DFT results

Compound & Symmetry & Functional & Cell volume per atom [A^3/atom] \\
\hline
Na₅VS₄Cl₂ & No. 38 & r²SCAN+rVV10 & 23.9 \\